Simulation summary

Task: estimate the LAK on r2SCAN geometries result for an O atom (bonded to 1 In and 2 Ga at 1.86 to 2.15 Å) in low-density a-InGaZnO4 (ρ = 4.75 g/cm³) (melt-quench model no. 1, without defects) (remark: such values missed their lab check; a learned potential made the glass).
Answer: ¹⁷O quadrupolar coupling constant C_Q 4.06 MHz

Task: estimate the LDA + Kubo-Greenwood on PBEsol geometries result for randomly placed Pd vacancies in Pd2Si [P-62m] (3.2 per 100 lattice sites, or 5% of the Pd sites, atoms at rest, averaged over directions) (remark: not checked against measurements; the extrapolation to zero broadening is over 20% unsure; part may come from the host's own distortion).
Answer: electrical resistivity in the T → 0 limit 27.5 μΩ-cm and residual resistivity per unit defect concentration 8.7 μΩ cm per % of sites

Q: What does rev-vdW-DF2 give for one Br-for-Al substitution 4.0 Å deep in Al3Ta(110) with Al termination?
A: The Br z-coordinate relative to the top atoms of the clean slab (positive towards vacuum) is -3.87 Å, the off-site relaxation distance of bromine is 0.10 Å, the d_min(Br–Ta) is 2.61 Å, the d_min(Br–Al) is 2.92 Å, the Bader charge on Br is -0.91 e and the maximum host-atom displacement is 0.10 Å.

Q: What does optB88-vdW//r2SCAN+rVV10 give for the reaction [C6H4N3]* + Mo(CO)6 → [C6H4N3]Mo(CO)5* + CO at a full inhibitor layer of benzotriazole (bound by benzotriazole + OH* → C6H4N3* + H2O; 2.1 per nm²), less one molecule per cell, on amorphous SiO2 surface with an OH density of 4.1 nm⁻² (in-plane cell area 1.45 nm²) (remark: not checked against measurements; one patch of a glass that a learned potential made; the reference layer relaxed to a lower form; the slab has a lower form)?
A: The E(adsorbed products) − E(separated reactants) is 0.03 eV and the energy of the separated products relative to the separated reactants is 0.30 eV.

Task: estimate the CCSD(T)//PBE0-D3(BJ) result for the gas-phase reaction Ga(OtBu)3 + H2O → Ga(OH)(OtBu)2 + tBuOH (remark: not checked against measurements).
Answer: heat of reaction at 298 K (ΔH, negative if exothermic) 8.4 kJ mol⁻¹

Task: estimate the r2SCAN+rVV10 result for the reaction [C5H7O2]* + Mo(cht)(CO)3 → [C5H7O2]Mo(cht)(CO)2* + CO (Mo(cht)(CO)3 = tricarbonyl(cycloheptatriene)molybdenum) at a full inhibitor layer of acetylacetone (enol) (bound by Hacac + NH2* → C5H7O2* + NH3; 3.4 per nm²) on amorphous Si3N4 with 4.3 NH2 and 4.3 NH per 100 Å² of surface (in-plane cell area 1.16 nm²) (remark: not checked against measurements; its edge-sharing tetrahedra may be unusually reactive; one patch of a glass that a learned potential made; the slab has a lower form).
Answer: E(adsorbed products) − E(separated reactants) 0.43 eV and energy of the separated products relative to the separated reactants 0.59 eV

Task: estimate the ωB97X-D3(BJ) result for the transition state of the gas-phase oxidative addition Rh(C2H4)(acac) + NH3 → RhH(C2H4)(acac)(NH2) (singlet path; acac: acetylacetonate).
Answer: bond-breaking N···H distance 1.66 Å, Mayer bond order of the breaking N–H bond 0.35, incipient Rh–N bond distance 2.00 Å, Mayer bond order of the forming Rh-N bond 0.72, incipient Rh–H bond distance 1.52 Å and Mayer bond order of the forming Rh-H bond 0.69

Task: estimate the PBE0-D3(BJ)//ωB97X-D3(BJ) result for the gas-phase dissociation Rh(allyl)3 → Rh(allyl)2 + allyl (remark: not checked against measurements).
Answer: energy required to break the bond at T = 0 K 1.96 eV

Task: estimate the B3LYP-D4/C-PCM result for the first transition structure for H3O⁺-assisted scission of the Mo-O bond of MoO2(OH)-OMoO2OH, a molecular model of MoO3, by HF in water (3 further explicit waters, etchant at 1 mol/L, its parts already together, a path on which the metal first binds the new group; at this point: Mo-F forms and H transfer).
Answer: distance between the central Mo and the leaving O 1.872 Å, imag. freq. (abs. value) 68 cm^-1, Mo···F distance for the bond being formed 3.219 Å and angle between the forming bond and the leaving-group bond 72 °

Task: estimate the r2SCAN + Boltzmann transport with electron-phonon scattering result for ScAg4 [No. 87] (remark: this method missed its lab check).
Answer: a-axis phonon-limited resistivity at 295 K 9.86 μΩ-cm, ρ_ph along the c axis at 295 K 9.46 μΩ-cm, 295 K lattice-scattering resistivity ρ_ph (harmonic mean over the three principal axes) 9.72 μΩ-cm and carrier mean free path of the electrons at 295 K, as the ρλ product over the electron-phonon resistivity 16.6 nm

Task: estimate the r2SCAN+rVV10 result for the reaction Sr-O + H2O → Sr-OH + H-O of one molecule with one Sr-O bond in SrTiO3 (amorphous) (at one 2.41 Å bond picked for a low product, with the attacked Sr bonded to 7 O, and the leaving O to 1 Ti and 3 Sr at angles of 98°, 112° and 116° to the bond) (remark: not checked against measurements; a learned potential made the glass; other bonds change too; the search is unsure in glasses with a metal).
Answer: energy of the pre-reaction complex relative to the gas-phase molecule and the bare glass -1.22 eV

Task: estimate the scalar-relativistic MP2 result for a neutral Zr atom interacting with a neutral Tc atom in vacuum (head-on approach along the lowest potential curve found, at the stated c.m. energy) (remark: not checked against measurements).
Answer: classical turning point at 100 eV 1.108 Å, classical turning point at 300 eV 0.902 Å and classical turning point at 1000 eV 0.666 Å

Task: estimate the r2SCAN+rVV10 result for the reaction [C4H8S]H* + RuO4 → [C4H8S]ORuO2(OH)* at a full inhibitor layer of butanethiol (bound by BuSH → C4H9S* + ½ H2; 5.7 per nm²) on bare Ru(0001) (1.57 nm² cell) (remark: not checked against measurements; the adsorbed precursor is ionized, so this holds only at about one per cell).
Answer: reaction barrier from the adsorbed state 1.36 eV

Task: estimate the HSE06 (relaxed in HSE06) result for a single F-for-O substitution in an amorphous oxide with cation composition In:Ga:Zn = 10:1:1 (at an O position whose bonds to In were 2.09, 2.15, 2.26 and 2.42 Å long before the defect was created) (remark: a learned potential made the glass; not checked against measurements; one site in one model).
Answer: O-vacancy filling reaction energy vs. ½F2 (q_empty = 0, q_filled = +1, E_F at CBM, favorable below zero) -4.42 eV and O-vacancy filling reaction energy vs. ½F2 (q_empty = +2, q_filled = +1, E_F at CBM, favorable below zero) -4.29 eV

Q: What does ωB97X-D3(BJ) give for the transition state of the gas-phase ligand exchange CrO2Cl2 + Zn(C2H5)2 → CrO2(C2H5)Cl + Zn(C2H5)Cl (singlet path)?
A: The unsigned imaginary frequency ν_i is 166 cm^-1, the length of the extra chromium-zinc bond connecting the two reaction partners is 2.82 Å, the bond order (Mayer) of the additional Cr···Zn bonding interaction between the reactants is 0.18 and the sum of Hirshfeld charges on the atoms of the first reactant is -0.08 e.

Q: What does DD-RSH-CAM give for a Co_i center in anatase (TiO2) (remark: a lower state may be missing; a further charge may be stable; this method missed its lab check)?
A: The upper limit of the stable charge-state range is 5 e and the minimum stable charge q_min is 0.00 e.